DFT results

| Compound | Space group | Method | Remark | Result |
|---|---|---|---|---|
| Zr2PtZn | P4/mmm | r2SCAN | - | interband ε2 (3 eV) 11; interband ε2 (5 eV) 13 |
| Zn$_8$Mg$_3$Sc | P3m1 | r2SCAN | - | reflectance (450 nm) 69 %; reflectance (550 nm) 66 %; reflectance (633 nm) 66 %; reflectance (650 nm) 67 % |
| Ru$_2$TaTi$_3$ | P4/mmm | r2SCAN | - | formation energy -0.55 eV per atom |
| OsCs$_3$N$_3$ | P6$_3$/m | r2SCAN+rVV10 | - | hole mass (in the ab plane) 4.1 m_e; hole mass (along c) 7.2 m_e |
| WLa$_6$O$_{12}$ | R$\bar{3}$ | r2SCAN shifted to the HSE06 gap | - | refractive index at long wavelengths 2.05; electronic permittivity 4.19; refractive index at 589 nm 2.10; birefringence at long wavelengths 0.042; birefringence at 589 nm 0.045; Abbe number 30 |
| Y$_4$Ge$_2$C | Cmce | r2SCAN | - | reflectance (450 nm) 38 %; reflectance (550 nm) 43 %; reflectance (633 nm) 42 %; reflectance (650 nm) 42 % |
| Al$_2$NiCo | P4/mmm | r2SCAN | - | nearest neighbours (Co–Al) 2.45 Å; nearest neighbours (Ni–Al) 2.49 Å |
| PtSiSb | Pbca | HSE06 | - | calculated least direct gap 0.59 eV; calculated band gap with spin-orbit coupling 0.41 eV; calculated least direct gap with spin-orbit coupling 0.58 eV |
| Ni$_4$YGe | Cmmm | r2SCAN | - | mean Bader charge (Y) 1.72 e; mean Bader charge (Ni) -0.37 e; mean Bader charge (Ge) -0.24 e |
| Sn$_3$InSe$_4$ | P4/mmm | r2SCAN+rVV10 | - | states at Fermi level with spin-orbit coupling 0.17 per eV per atom |
| NiCuSe$_4$ | P2$_1$/c | r2SCAN | - | volume 18.6 Å³ per atom |
| Li2NpSn3Se6 | C2/m | r2SCAN+rVV10 | - | nearest neighbours (Li–Se) 2.81 Å; nearest neighbours (Np–Se) 2.81 Å; nearest neighbours (Sn–Se) 2.90 Å |
| InTiPd$_2$ | Fm$\bar{3}$m | r2SCAN | - | electrons per atom (filled shells, In 5p) 2.5; band centre from the Fermi level (filled shells, In 5p) -3.22 eV |
| Tl2UF6 | Immm | r2SCAN+U | - | elastic constant (C11) 89.6 GPa; elastic constant (C12) 34.0 GPa; elastic constant (C13) 24.2 GPa; elastic constant (C22) 58.2 GPa; elastic constant (C23) 41.1 GPa; elastic constant (C33) 48.2 GPa |
| Ti4Ir3Zn | Fmmm | r2SCAN | - | shear modulus 67.8 GPa; Young's modulus 183 GPa; Poisson ratio 0.35; density 11.6 g/cm³; hydrostatic bulk modulus 206 GPa; universal anisotropy index 0.53 |
| NiCo$_7$P$_4$ | Pm | r2SCAN | - | bulk modulus 214 GPa |
| NaLiRuCl6 | P-31c | r2SCAN | - | distance to the next valence band of its spin 0.00 eV |
| RbPtPaSe3 | Cmcm | r2SCAN+rVV10 | - | hole mass (along a) 0.58 m_e; hole mass (along c) 3.2 m_e |
| GaPtRhSc | I$\bar{4}$m2 | r2SCAN | - | reflectance (450 nm) 48 %; reflectance (550 nm) 53 %; reflectance (633 nm) 55 %; reflectance (650 nm) 56 % |
| InAg$_2$La$_3$ | P4/mmm | r2SCAN | - | mean Bader charge (La) 1.27 e; mean Bader charge (Ag) -1.29 e; mean Bader charge (In) -1.23 e |
| Sn$_3$Ru$_2$La$_3$ | C2/m | r2SCAN | - | absorption of a small sphere in water (400 to 700 nm) 15 μm²/μm³; absorption of a small sphere in water (700 to 1350 nm) 5.0 μm²/μm³ |
| IrMg$_3$Ca$_2$ | P6$_3$/mmc | r2SCAN | - | permittivity at 633 nm (ε1) -7.1; permittivity at 633 nm (ε2) 14 |
| CdPb$_6$TeO$_{10}$ | C222$_1$ | r2SCAN | - | distance to the next valence band 0.00 eV |
| K$_2$RbSbCl$_6$ | R3 | r2SCAN+rVV10 | - | mean Bader basin volume (Rb) 27.9 Å³; mean Bader basin volume (K) 21.6 Å³; mean Bader basin volume (Sb) 19.1 Å³; mean Bader basin volume (Cl) 36.7 Å³ |
| W$_2$CuYBa$_4$O$_{12}$ | P4/mmm | r2SCAN | - | electron effective mass 0.71 electron masses |
| Ag$_3$Sb | Pmmn | r2SCAN | - | interband ε2 (3 eV) 15; interband ε2 (5 eV) 4.9 |
| GaCo$_6$Fe | P$\bar{6}$m2 | r2SCAN | - | magnetisation 1.70 T; spin polarisation at Fermi level -66 % |
| SrCaMg2Ag4 | R-3m | r2SCAN | - | field gradient Vzz (Sr) -4.01 ×10²¹ V/m²; field gradient's asymmetry (Sr) 0.00; quadrupole coupling size (Sr) 29.6 MHz; highest NQR line (Sr) 4.93 MHz; field gradient Vzz (Ca) -1.59 ×10²¹ V/m²; field gradient's asymmetry (Ca) 0.00 |
| Al$_3$Ru$_4$Nb | Pmmm | r2SCAN | metallic, and in good metals electrons carry most of the heat | electronic thermal conductivity by Wiedemann Franz at 300 K 58 W/(m K); bulk over shear modulus 1.96; longitudinal sound speed 6.68 km/s; transverse sound speed 3.68 km/s; mean sound speed 4.10 km/s; Debye temperature 508 K; minimum lattice thermal conductivity 1.3 W/(m K) |
| UB$_4$H$_{16}$ | Cmcm | r2SCAN+rVV10 | - | magnetisation 0.13 T |
| Ni$_3$Ti$_2$Zr$_3$ | P6$_3$/mcm | r2SCAN | - | elastic constant (C11) 212 GPa; elastic constant (C12) 102 GPa; elastic constant (C13) 96.7 GPa; elastic constant (C33) 202 GPa; elastic constant (C44) 31.4 GPa |
| La3SiN | P4/mbm | r2SCAN+rVV10 | - | unscreened plasma energy of free electrons 3.16 eV; least unscreened plasma energy over polarisations 2.98 eV; lowest plasmon 11.80 eV; sunlight absorbed by an opaque piece 52 %; daylight through a 10 nm film 30 %; width of hyperbolic range 0.00 eV |